Q: What does r2SCAN+rVV10 give for HgI6In2Na2 (P-1, No. 2)?
A: The ⟨q_Bader⟩(Na) is 0.88 e, the ⟨q_Bader⟩(Hg) is -0.03 e, the ⟨q_Bader⟩(In) is 0.91 e and the ⟨q_Bader⟩(I) is -0.59 e.

Task: estimate the r2SCAN+rVV10 result for AuBi4Pd (P21/c, No. 14).
Answer: ⟨q_Bader⟩(Pd) -0.54 e, ⟨q_Bader⟩(Au) -0.69 e and ⟨q_Bader⟩(Bi) 0.31 e

Q: What does r2SCAN meta-GGA give for Cs2O6Rb3Re (C2/m, No. 12)?
A: The ⟨q_Bader⟩(Cs) is 0.83 e, the ⟨q_Bader⟩(Rb) is 0.84 e, the ⟨q_Bader⟩(Re) is 3.07 e and the ⟨q_Bader⟩(O) is -1.21 e.

Q: What does r2SCAN meta-GGA give for In2Mg4NiPt (P-6m2, No. 187)?
A: The ⟨q_Bader⟩(Mg) is 1.49 e, the ⟨q_Bader⟩(Ni) is -2.18 e, the ⟨q_Bader⟩(Pt) is -3.03 e and the ⟨q_Bader⟩(In) is -0.37 e.

Task: estimate the r2SCAN+rVV10 result for C8H12CdN8O4 (P21/c, No. 14).
Answer: ⟨q_Bader⟩(Cd) 1.39 e, ⟨q_Bader⟩(C) 0.25 e, ⟨q_Bader⟩(O) -1.25 e, ⟨q_Bader⟩(N) -0.46 e and ⟨q_Bader⟩(H) 0.45 e

Task: estimate the r2SCAN meta-GGA result for FeNb6W5 (Immm, No. 71).
Answer: ⟨q_Bader⟩(Nb) 0.70 e, ⟨q_Bader⟩(W) -0.73 e and ⟨q_Bader⟩(Fe) -0.52 e

Q: What does r2SCAN meta-GGA give for Ac3B2LiO8 (P-3m1, No. 164)?
A: The ⟨q_Bader⟩(Li) is 0.91 e, the ⟨q_Bader⟩(Ac) is 2.28 e, the ⟨q_Bader⟩(B) is 2.40 e and the ⟨q_Bader⟩(O) is -1.57 e.

Task: estimate the r2SCAN meta-GGA result for BMnW (C2/m, No. 12).
Answer: ⟨q_Bader⟩(W) 0.51 e, ⟨q_Bader⟩(Mn) 0.33 e and ⟨q_Bader⟩(B) -0.84 e